Computed values

When carbon substituted on a Si site at the CSL interface between C54-type TiSi2(001) and Ru(0001) (area per solute atom 0.79 nm², surface unit cell ratio 1:3, rotation angle 29.9°, Ru strain 2% and 1.4%, axis convention a < b < c) is calculated with RPBE (remark: the same calculation in r2SCAN missed its lab check; an idealized interface, with no sites tried inside the Ru; may depend strongly on the coverage; the conductor would break within itself first), the Rice-Wang change in the work of separation per solute atom (negative if embrittling) (solute on the Ru fracture surface) is -1.95 eV.
When Ag at the coincidence interface of Mo(110) with N-terminated TiN(111) (one solute atom per 0.98 nm², matched at 14:13 surface cells, rotated by 0.8°, TiN strained by 0.2% and -2.7%) is calculated with DFT-r2SCAN (remark: this method missed its lab check; an idealized interface, with no sites tried inside the TiN; the fracture surfaces are metastable), the Rice-Wang change in the work of separation per solute atom (negative if embrittling) (solute on the TiN fracture surface) is -1.23 eV and the change in the work of separation per area (solute on the TiN fracture surface) is -0.20 J/m².
We ran RPBE on As substituting for Si at the coincidence interface of tetragonal MoSi2(110) with TiN(001) (one solute atom per 1.06 nm², matched at 6:12 surface cells, rotated by 1.7°, TiN strained by 2.7% and -3.8%) (remark: the same calculation in r2SCAN missed its lab check; an idealized interface, with no sites tried inside the TiN) and found that its Rice-Wang change in the work of separation per solute atom (negative if embrittling) (solute on the MoSi2 fracture surface) is -0.31 eV.
When interstitial B at the coincidence interface of C54 TiSi2(001) with N-terminated wurtzite AlN(000-1) (one solute atom per 0.79 nm², matched at 4:9 surface cells, rotated by 0.1°, AlN strained by 2.5% and 1.9%, with a the shortest axis and c the longest) is calculated with RPBE (remark: the same calculation in r2SCAN missed its lab check; an idealized interface, with no sites tried inside the AlN; the fracture surfaces are metastable; the conductor would break within itself first), the Rice-Wang change in the work of separation per solute atom (negative if embrittling) (solute on the TiSi2 fracture surface) is 0.69 eV.
We ran DFT-r2SCAN on Mn substituting for Co at the coincidence interface of Si-terminated CoSi2(111) with N-terminated wurtzite AlN(000-1) (area per solute 1.10 nm², supercell with 9:13 surface cells, rotation angle 13.9°, in-plane strains in AlN of 0.7% and 0.7%) (remark: this method missed its lab check; an idealized interface, with no sites tried inside the AlN; the conductor would break within itself first) and found that its Rice-Wang change in the work of separation per solute atom (negative if embrittling) (solute on the CoSi2 fracture surface) is 0.82 eV and its change in the work of separation per area (solute on the CoSi2 fracture surface) is 0.12 J/m².
When In at the Σ7 (321)[-111] symmetric tilt grain boundary in fcc Cu (one solute atom per 0.96 nm²) is calculated with DFT-PBEsol (remark: only its sign in r2SCAN was checked against measurements), the Rice-Wang change in the work of separation per solute atom (negative if embrittling) (solute at its most stable site on either fracture surface) is -0.52 eV.
We ran DFT-PBEsol on Y at the (10-12)[1-210] symmetric tilt grain boundary of hcp Ru (areal solute density 1/0.69 nm⁻²) (remark: only its sign in r2SCAN was checked against measurements) and found that its Rice-Wang change in the work of separation per solute atom (negative if embrittling) (solute at its most stable site on either fracture surface) is -2.60 eV.
When Sn at the coincidence interface of Ir(111) with N-terminated TiN(111) (one solute atom per 1.02 nm², matched at 16:13 surface cells, rotated by 13.9°, TiN strained by 0.8% and 0.8%) is calculated with DFT-PBEsol (remark: the same calculation in r2SCAN missed its lab check; an idealized interface, with no sites tried inside the TiN), the Rice-Wang change in the work of separation per solute atom (negative if embrittling) (solute on the TiN fracture surface) is -0.96 eV.